r2SCAN-L predicts that a Ti<sub>i</sub><sup>0</sup> center in HfTi<sub>3</sub>Ga<sub>2</sub> intermetallic (Pmc2<sub>1</sub>, orthorhombic) (24-atom cell, μ<sub>i</sub> = μ<sub>i</sub>(pure element)) (remark: doubtful: it includes the strain energy of another functional's geometry) has a formation enthalpy of 2.42 eV.

r2SCAN meta-GGA gives a Ta<sub>Fe</sub><sup>0</sup> center in Ti<sub>2</sub>TaFe intermetallic (P4/mmm, tetragonal) (32-atom cell, μ<sub>i</sub> = μ<sub>i</sub>(pure element)) a formation enthalpy of 1.76 eV.

r2SCAN+D3(BJ) gives a sheet of HfTiS4 (C2/m) (2 layers) an electron affinity (EA) of 5.73 eV.

SG4 predicts that a (010) film of Al<sub>2</sub>Ga<sub>3</sub>NP<sub>4</sub> (slab thickness of about 8 Å, surface indexed in the ordered cell) has an electron affinity (EA) of 4.02 eV.

HISS predicts that a (11-20) slab of PdNi<sub>5</sub> intermetallic (P-6m2, hexagonal) (5.1 Å thin film) (remark: doubtful: it includes the strain energy of another functional's geometry) has a surface energy of 1.07 J/m².

DFT (PBEsol) predicts that a V<sub>Ba</sub><sup>0</sup> center in lithium barium niobium nitride (Li<sub>3</sub>Ba<sub>2</sub>NbN<sub>4</sub>) (C2/c, monoclinic) (60-atom cell, μ<sub>i</sub> = μ<sub>i</sub>(pure element)) has a formation enthalpy of 4.58 eV.

r2SCAN meta-GGA gives magnesium beryllium cadmium selenide (MgBe<sub>3</sub>Cd<sub>2</sub>Se<sub>6</sub>) (P1, triclinic) a conduction-band effective mass of 0.21 m_e.

rev-vdW-DF2 gives Al<sub>2</sub>B<sub>3</sub>As<sub>3</sub>Sb<sub>2</sub> (Imm2, orthorhombic) an average DOS within approximately ±0.2 eV of the Fermi level of 0.075 states/eV per atom.

AM05 predicts that Sc<sub>3</sub>AsS (P2<sub>1</sub>/m, monoclinic) has an average DOS within approximately ±0.4 eV of the Fermi level of 0.714 states/eV per atom.

vdW-DF2 predicts that the (001) surface of MgSc6Ir5 (Immm) (20.6 Å film) has an average DOS within approximately ±0.2 eV of the Fermi level of 0.601 states/eV per atom.

r2SCAN meta-GGA predicts that a (11-20) slab of barium tantalum rhodium oxide (BaTaRhO<sub>6</sub>) (P312, trigonal) (5.3 Å thin film) has an electron affinity (EA) of 5.34 eV.

r2SCAN meta-GGA predicts that a (110) film of TiNbVIr (about 13 Å thick, with Ru for the outermost Ir) has a computed energy gap of 0.00 eV.

DFT-LDA predicts that a Pd<sub>Rh</sub> center in Mg<sub>3</sub>TiRh<sub>4</sub> intermetallic (P4/mmm, tetragonal) (1 in every 16 substituted) (remark: doubtful: it includes the strain energy of another functional's geometry) has a substitution energy E<sub>sub</sub> of -0.41 eV.

r2SCAN meta-GGA gives a Li<sub>Pd</sub> center in yttrium palladium zinc germanide (YPdZnGe<sub>2</sub>) (I-4m2, tetragonal) (1 in every 5 substituted) an a-axis length of 4.092 Å, a c-axis length of 10.74 Å, an average nearest-neighbor distance at the 4-coordinate dopant site of 2.493 Å and a ΔV/V (per-atom volumes) of 0.040 %.

r2SCAN meta-GGA predicts that a V<sub>Ag</sub><sup>0</sup> center in AuAg<sub>2</sub>Sn intermetallic (P4/mmm, tetragonal) (simulation box of 32 atoms) has an average DOS within approximately ±0.4 eV of the Fermi level of 0.313 states/eV per atom.

HSE06 hybrid DFT predicts that a (100) slab of TiPd<sub>7</sub> intermetallic (I4/mmm, tetragonal) (9.7 Å thin film) has a computed energy gap of 0.00 eV.